Computed values

As measured, YSb (Fm-3m) has a density of 5.97 g/cm³ (cubic). We ran GGA-PBEsol on rock-salt YSb (No. 225) and found that its density is 6.11 g/cc and its total DOS at the Fermi energy is 0.15 per eV per atom. As measured, CuHgSI (orthorhombic, low-temperature) has a density of 6.71 g/cm³. We ran r²SCAN on CuHgSI (Pna21) and found that its density is 6.62 g/cc, its E_hull (compound itself excluded from the hull) is 18 meV per atom and its atomisation energy per atom is 2.43 eV per atom. We ran r²SCAN on Co2SrAs2 (No. 139) and found that its density is 6.47 g/cc, its E_hull (compound itself excluded from the hull) is -9 meV per atom, its atomisation energy per atom is 4.01 eV per atom and its total DOS at the Fermi energy is 0.51 per eV per atom. We ran r²SCAN on ScZrN (P-6m2) and found that its density is 5.22 g/cc, its E_hull (compound itself excluded from the hull) is 86 meV per atom, its atomisation energy per atom is 6.21 eV per atom and its total DOS at the Fermi energy is 0.31 per eV per atom. When Rb3CaNb4(PO4)8 (P1) is calculated with GGA-PBEsol, the density is 3.12 g/cc, the E_hull (compound itself excluded from the hull) is 13 meV per atom and the total DOS at the Fermi energy is 0.22 per eV per atom. When ZnMgRb2F6 (No. 225) is calculated with r²SCAN, the density is 4.57 g/cc, the E_hull (compound itself excluded from the hull) is 1 meV per atom and the atomisation energy per atom is 4.17 eV per atom. When VAgI3 (No. 148) is calculated with r²SCAN+U+rVV10, the density is 5.61 g/cc and the E_hull (compound itself excluded from the hull) is 24 meV per atom. We ran r²SCAN on Ta2YN4 (No. 63) and found that its density is 10.30 g/cc, its E_hull (compound itself excluded from the hull) is -85 meV per atom, its atomisation energy per atom is 7.14 eV per atom and its total DOS at the Fermi energy is 0.16 per eV per atom. We ran r²SCAN on Fe2Sr2O5 (No. 69) and found that its density is 4.98 g/cc, its E_hull (compound itself excluded from the hull) is 29 meV per atom and its atomisation energy per atom is 5.37 eV per atom. We ran r²SCAN on V2PdO6 (No. 2) and found that its density is 4.90 g/cc, its E_hull (compound itself excluded from the hull) is 18 meV per atom and its atomisation energy per atom is 5.43 eV per atom. We ran r²SCAN on Ga3Ca3N5 (No. 2) and found that its density is 4.37 g/cc, its E_hull (compound itself excluded from the hull) is 35 meV per atom and its atomisation energy per atom is 4.36 eV per atom. When WHf5Ba24O36 (No. 147) is calculated with r²SCAN, the density is 6.84 g/cc, the E_hull (compound itself excluded from the hull) is 71 meV per atom and the atomisation energy per atom is 5.94 eV per atom. When NbTi4Ca4NaSi5O25 (No. 1) is calculated with r²SCAN+U, the density is 3.59 g/cc and the E_hull (compound itself excluded from the hull) is 1 meV per atom. When Zr3Gd4O12 (No. 2) is calculated with r²SCAN, the density is 6.99 g/cc, the E_hull (compound itself excluded from the hull) is -25 meV per atom and the atomisation energy per atom is 7.31 eV per atom. When orthorhombic perovskite InBiO3 (No. 33) is calculated with r²SCAN+rVV10, the density is 8.87 g/cc, the E_hull (compound itself excluded from the hull) is 20 meV per atom and the atomisation energy per atom is 4.36 eV per atom. When CBrF3 (No. 14) is calculated with r²SCAN+rVV10, the density is 2.95 g/cc, the E_hull (compound itself excluded from the hull) is 86 meV per atom and the atomisation energy per atom is 3.81 eV per atom.